First-principles data

When BaSbAs (P3m1, trigonal) is calculated with HSEsol, the calculated band-gap energy is 0.0 eV.
When yavapaiite-type BaHfP2O8 (-0.75% axial strain in the [001] direction) is calculated with DD-PBE0+SOC, the calculated band-gap energy is 8.7 eV.
We ran LDA on Ca3AlO (Pm-3m, cubic) (+1% axial strain along [110] at fixed cross-section) and found that its calculated band-gap energy is 0.0 eV.
We ran r²SCAN on Mg3MnO4 (Pm-3m, cubic) and found that its calculated band-gap energy is 2.2 eV.
When V4ZrS5Se5 (P3m1, trigonal) is calculated with rVV10, the calculated band-gap energy is 0.0 eV.
We ran SCAN on Pt2CuAl (I4/mmm) and found that its calculated band-gap energy is 0.0 eV.
When KAg2SbSe4 (I-42m, tetragonal) (-1% (100) biaxial strain) is calculated with HSE06, the calculated band-gap energy is 1.1 eV.
When LuOsH6 (R-3m, rhombohedral) is calculated with LDA, the calculated band-gap energy is 0.0 eV.
When TiPtS3Se (P3m1, trigonal) (+0.8% (0001) biaxial strain) is calculated with HSE06+D3(BJ), the calculated band-gap energy is 0.5 eV.
When GaAl2As3 (P3m1, trigonal) (+2.4% (11-20) biaxial strain) is calculated with HSE06, the calculated band-gap energy is 1.6 eV.
When Cu2InScSe3S (P1, triclinic) is calculated with HSE06, the calculated band-gap energy is 2.0 eV.
We ran AK13 on Sr2MnSnO6 (I4/m, tetragonal) (+2.4% (001) biaxial strain) and found that its calculated band-gap energy is 0.7 eV.
When Sn2TiS2Se4 (P-3m1, trigonal) (+3% (0001) biaxial strain) is calculated with HSE06+D3(BJ), the calculated band-gap energy is 0.7 eV.
We ran PBEsol+DMFT on Ti3Zn2Ga (P4/mmm, tetragonal) and found that its calculated band-gap energy is 0.0 eV.
We ran v2-sregTM on FeIn2 (Fmmm) (remark: not the ground state) and found that its calculated band-gap energy is 0.0 eV.
As measured, unstrained CdSiAs2 (chalcopyrite, I-42d) has a band gap of 1.55 eV. We ran r²SCAN on chalcopyrite CdSiAs2 (I-42d) (+4.5% shear strain between [110] and [001]) and found that its calculated band-gap energy is 0.9 eV.